formula	space group	case	functional	result
RuMnZr2	No. 225	double counting: fixed, bands: pbesol, kelvin: 600	PBEsol+DMFT at 600 K with a fixed double counting	magnetic ions' share of the states at the poorer edge of the gap by DMFT, taken as 0 if there is no gap or a wide band sets it 0.00 %
Os2ZnO6	No. 136	-	r2SCAN	shear modulus 83 GPa; Young's modulus 223 GPa
CrMoF7	P21	-	r²SCAN+U+rVV10	volume 13.2 Å³ per atom
Eu2LuS3	P-3m1	-	r2SCAN	volume 22.9 Å³ per atom
ScSe2	C2/m	-	r2SCAN	density 4.59 g/cm³; energy above competing phases 58 meV/atom; cohesive energy 4.61 eV/atom
Cr3MgS4	No. 15	element: Cr	r²SCAN+U (U by linear response)	band gap by r2SCAN+U, with its own U and no V 2.50 eV
NbMoMn4AlSn	P4/mmm	-	r²SCAN+rVV10	volume 15.4 Å³ per atom
Au3PdTi	No. 8	double counting: fixed, bands: r2scan, kelvin: 600	r²SCAN+DMFT at 600 K with a fixed double counting, paramagnetic	paramagnet's gap by DMFT 0.0 eV; mass enhancement by DMFT 1.10; paramagnet's largest lasting local moment along one axis by DMFT 0.10 μB; largest instantaneous local moment along one axis by DMFT 1.61 μB
PtZr2Sb4	No. 11	-	r²SCAN+rVV10	calculated band gap 0.00 eV
LiMnGaF6	P321	-	HSE06	net magnetic moment 0.19 μB per atom
Sr2Ge2Si	No. 2	-	r2SCAN	formation energy -0.59 eV per atom
NiLa2O4	No. 64	-	r²SCAN+U	bulk modulus 141 GPa
Ti24W32C39	R3m	-	r2SCAN	calculated band gap 0.00 eV
Pd2FeSe2	No. 72	-	PBEsol	formation energy -0.32 eV per atom
Pd2Sc5Sb	No. 140	-	PBEsol	density 5.69 g/cm³; energy above competing phases 34 meV/atom; states at Fermi level 0.59 per eV per atom
Na2GeIrO6	P21/c	-	r2SCAN	shear modulus 99 GPa; Young's modulus 248 GPa